DFT results

α-cristobalite SiO2(101) with 4.9 single silanols per nm², reaction O-V(NMe2)3* + H2O → O-V(NMe2)2(OH)* + HNMe2 (co-reactant's ligand exchange; following O-H* + V(NMe2)4 → O-V(NMe2)3* + HNMe2; the grafted V is bonded to one O of the surface), 1.63 nm² cell
functional: transition-state theory on r2SCAN+rVV10
remark: this method missed its lab check on barriers; the products lie above the transition state; the reference surface isn't in its lowest form; the reference surface relaxed to a lower form
log10 of the gas-surface reaction rate in s⁻¹ per free site at a reactant gas pressure of 1 Torr and 200 °C: 4.3
log10 of the gas-surface reaction rate in s⁻¹ per free site at a reactant gas pressure of 1 Torr and 300 °C: 3.7
log10 of the gas-surface reaction rate in s⁻¹ per free site at a reactant gas pressure of 1 Torr and 400 °C: 3.3
common logarithm of the rate constant in s⁻¹ for the adsorbed reactant to cross the barrier at 100 °C: 8.9
common logarithm of the rate constant in s⁻¹ for the adsorbed reactant to cross the barrier at 200 °C: 9.6
common logarithm of the rate constant in s⁻¹ for the adsorbed reactant to cross the barrier at 300 °C: 10.0